Computed values

Pt3In on c-BN(001) was studied in r2SCAN with HSE06 band edges (remark: this method failed its lab check), where its barrier height Φ_Bn equals 4.02 eV and its barrier height Φ_Bp equals 1.76 eV. the Mo (110)/RuSi (110) (caesium chloride type) interface was studied in r2SCAN+rVV10, where its work of interfacial separation per unit area equals 4.40 J m⁻², its W_ad (capped at 2γ_metal) equals 4.40 J m⁻², its wetting angle equals 72 ° and its equilibrium interfacial distance d_0 equals 2.21 angstrom.